Computed values

Fe2Pd8Al (space group C2/m), (100) surface, 19.8 Å film by r2SCAN -> mean nearest-neighbor separation 2.580 angstrom, slab thickness between the outermost nuclei 18.43 angstrom, min. internuclear distance 2.455 angstrom
KGeO6I (space group No. 149), neutral O vacancy (V_O), 27-atom cell by HSE06 -> mean outward relaxation of the nearest neighbours around the defect 0.104 angstrom, maximum host-atom displacement Δr_max 0.432 angstrom
AgLiSO4 (space group No. 82), (100) face, 12.7 Å film by WC -> electron affinity 3.75 eV
CuNiS4 (space group No. 15) by r2SCAN -> electronic DOS in a window of about ±0.4 eV centered on the Fermi energy 0.491 states/eV per atom